compound, space group, system, functional, remark, result, lab value
Si₇CGe₆, "R3, rhombohedral", "Al replacing Si (site 3 of 3), 1 in 14", PET-OMAD-S+D3(BJ) (machine-learned potential), -, ΔE_sub 0.5 eV, -
Ta₁₀Ga₆N, "P-31m, trigonal", "Al replacing Ga, 1 in 12", HSE12s, "doubtful: the average over energy may be far from the value at the Fermi level itself, and can even change the other way", DOS near EF (about ±0.4 eV) 0.319 states/eV per atom, -
Ta₃Mo₄, "R-3m, rhombohedral", "(10-11) face, 11.4 Å film", r²SCAN+SOC, -, WF 3.9 eV, -
V₃Mo₃Si₂, "R32, rhombohedral", "(10-10) face, 3.9 Å film", DFT (PBEsol), -, surface energy 3.0 J/m2, -
YPd₄Al₃, "R-3m, rhombohedral", "Ga replacing Al (7-fold site), 1 in 12", DFT (PBEsol), -, DOS near EF (about ±0.4 eV) 0.418 states/eV per atom, -
Fe₆CoPt, "I4/mmm, tetragonal", "Ag replacing Pt, 1 in 4", MS-PBEl, -, DOS near EF (about ±0.4 eV) 0.552 states/eV per atom; electron spin polarization in an energy window around EF -33.45 %; M_tot per cell 73.51 Bohr magnetons; maximum site-projected spin moment 2.815 Bohr magnetons, -
EuPd₃, -, "(111)-oriented film, about 7 Å thick, with Y for the outermost Eu", HSE03, -, magnetic moment 0.5 μB/atom, -
Mn₂Cr₃WB₈, "C2, monoclinic", -, DFT (PBEsol), -, V/N 8 Å3/atom, -
Y2Sc5InN8, R3m, "neutral Y vacancy (site 2 of 2), 48-atom cell, from the pure elements", DFT (r2SCAN), -, defect formation energy 9.0 eV, -
TiAl₇, "Fm-3m, cubic", "neutral missing Al atom (next to 10 Al and 2 Ti), 32-atom cell", TASK, -, DOS near EF (about ±0.4 eV) 0.490 states/eV per atom, -
AgAlSTe, "Cc, monoclinic", -, DFT (r2SCAN), -, calculated band gap 1.9 eV, -
Ga₄Al₂P₃Sb₃, "P3m1, trigonal", "Zn replacing Ga (site 4 of 4), 1 in 12", hybrid DFT (HSE06), doubtful, M_tot per cell 0.000 Bohr magnetons; maximum site-projected spin moment 0.065 Bohr magnetons, -
Cu₃Si, "P6₃/mmc, hexagonal", -, PBEsol+D3(BJ)-ATM, -, V/N 11 Å3/atom, -
LaTlSSe, R3m, "(11-20) surface, 8.6 Å film", hybrid DFT (HSE06), -, mean nearest-neighbour distance 2.852 Å; film thickness measured between the outermost atomic centers 6.443 Å; shortest interatomic contact 2.709 Å, -
TaAlCo₄, "F-43m, cubic", -, PET-OMat-S (machine-learned potential), -, V/N 12 Å3/atom, -
NiV₂F₁₂, "P-1, triclinic", "isolated sheet, 1 layer", DFT (r2SCAN), -, maximum site-projected spin moment 1.755 Bohr magnetons, -
Mg₂RhCoSb₂, "C2/c, monoclinic", "Pb replacing Sb, 1 in 8", DFT (PBEsol), -, DOS near EF (about ±0.4 eV) 0.579 states/eV per atom; electron spin polarization in an energy window around EF -1.30 %; M_tot per cell 3.408 Bohr magnetons; maximum site-projected spin moment 0.798 Bohr magnetons, -
TiCo₂Al₂, "I4mm, tetragonal", "(100) face, 11.2 Å film", hybrid DFT (HSE06), doubtful: it includes the strain energy of another functional's geometry, surface energy 1.1 J/m2, -
YSc2Pd4In, R-3m, "neutral Sc-on-Y antisite, 32-atom cell, from the pure elements", MS-PBEl, -, defect formation energy -0.3 eV, -
ordered KNi₂Te₁.₅Se₀.₅, "Amm2, orthorhombic", -, MS1, doubtful: it includes the strain energy of another functional's geometry, energy relative to the composition-weighted average of KNi₂Te₂ and KNi₂Se₂ in their I4/mmm forms -6.196 meV atom⁻¹, -
Hf₅Ga₂Sb, "Fmmm, orthorhombic", "neutral Hf self-interstitial, 32-atom cell", N12, -, DOS near EF (about ±0.4 eV) 0.863 states/eV per atom, -
NbS₂H, "R3m, rhombohedral", "isolated sheet, 4 layers", DFT (r2SCAN), doubtful, VBM depth below vacuum 6.4 eV, -
EuHBr, "P4/nmm, tetragonal", "(100) face, 8.1 Å film", DFT (r2SCAN), -, magnetic moment 2.3 μB/atom, -
AgH₃NBr, "P2₁/m, monoclinic", "(010) face, 14.8 Å film", rev-vdW-DF2, doubtful: it includes the strain energy of another functional's geometry, surface energy 0.2 J/m2, -
YNi₂Al₂, "I4/mmm, tetragonal", -, DFT (PBEsol), -, DOS near EF (about ±0.2 eV) 0.829 states/eV per atom; G_Hill 30.54 GPa; polycrystalline Young's modulus (Hill) 84.15 GPa; second-order elastic constant C11 139.4 GPa; second-order elastic constant C12 92.72 GPa; second-order elastic constant C13 104.9 GPa, -
Pd₅HgAs, "P4/mmm, tetragonal", "neutral Hg self-interstitial, 28-atom cell, from the pure elements", MACE-MPA-0 (machine-learned potential), -, defect formation energy 1.9 eV, -
ordered Mg₀.₅Cd₀.₅S₀.₇₅Se₀.₂₅, "R3m, rhombohedral", "neutral missing Se atom, 32-atom cell, from the pure elements", hybrid DFT (HSE06), doubtful: it includes the strain energy of another functional's geometry, defect formation energy 2.9 eV, -
Ti₃Sb, "I4/mcm, tetragonal", -, HISS, -, calculated band gap 0.0 eV, "Ti3Sb (phase not stated): band gap 0 eV (a metal, no gap)"
Zn₃S₂Se, "I-4m2, tetragonal", -, hybrid DFT (HSE06), -, unit cell dimension a 3.902 Å; c lattice constant 16.54 Å, -
ordered Hg₀.₅Mg₀.₅Te, "R3m, rhombohedral", "(11-20) face, 4.6 Å film", WC, -, VBM depth below vacuum 5.5 eV, -
MgZn₂O₃, "P-3m1, trigonal", "(11-20) face, 9.0 Å film", AM05, -, VBM depth below vacuum 4.6 eV, -
delta-MoN, "P6₃mc, hexagonal", "Al replacing Mo (site 1 of 2), 1 in 16", hybrid DFT (HSE06), -, DOS near EF (about ±0.4 eV) 0.300 states/eV per atom, -